Computed values

compound; space group; system; theory; remark; result
alpha-Al2O3; R-3c; C on O's site next to a vacancy of O, net spin 0 μB at charge +2 and 1 μB at charge +1, in a metastable form at charge +1; r²SCAN; "it has rearranged away from the named sites; this method missed its lab check"; "transition level above valence band (+2/+1) 2.33 eV; transition level below conduction band (+2/+1) 4.82 eV"
a bilayer of MoSiGeN4 (N-Ge-N-Mo-N-Si-N from the bottom) on MoSi2N4 sliding from AbBcBbA BcCaCcB to AbBcBbA CaAbAaC stacking; -; sites lettered from the bottom, anions in capitals, strained to a common lattice; rev-vdW-DF2; "not checked against measurements; this method probably binds layers somewhat too strongly"; "interlayer binding energy (in AbBcBbA BcCaCcB stacking) 22.10 meV/Å²; sliding barrier (out of AbBcBbA BcCaCcB stacking) 14.10 meV per unit cell; sliding barrier per area (out of AbBcBbA BcCaCcB stacking) 1.899 meV/Å²; sliding barrier (out of AbBcBbA CaAbAaC stacking) 9.44 meV per unit cell"
Ir(acac)3* decomposition to Ir(CH3C(O)CHC(CH2)O)(acac)2* and H* over Ir(100); -; acac: acetylacetonate; harmonic transition-state theory on rev-vdW-DF2; this method missed its lab check on barriers; "log10 of the forward rate constant in s⁻¹ (200 °C) 7.1; log10 of the forward rate constant in s⁻¹ (300 °C) 8.1; log10 of the forward rate constant in s⁻¹ (400 °C) 8.8; log10 of the backward rate constant in s⁻¹ (300 °C, per site at unit coverages) -6.3; log10 of the reaction probability per collision from the gas (300 °C) 0.0"
hydroxyl-terminated wurtzite ZnO(0001) with bridging OH at a surface density of 5.6 nm⁻²; -; "surface Zn atom (bonded to 3 O, and to O of the adsorbate; 1.4 Å below the adsorbate-free surface's top heavy atom) beside the adsorbed product of the step O-InEt2* + H2O → O-InEt(OH)* + C2H6 (earlier: InEt3 binds at O-H and loses Et as C2H6), θ = 0.92 nm⁻²"; PBEsol ΔSCF on r²SCAN+rVV10 geometries; "its lab check passed, but had no case like this; the slab has an unscreened polarization field; the slab's own field lowers the top's lines by roughly 0.2 eV against the substrate's; the product may have lower forms"; core-level Zn 2p3/2 binding-energy shift (relative to the substrate's own line) -0.12 eV